Computed values

When zinc-blende AlAs(110) (film thickness 6.1 Å) is calculated with PBEsol, the ionisation energy is 5.4 eV. In experiments on AlAs (F-43m), the ionisation energy is 6 eV.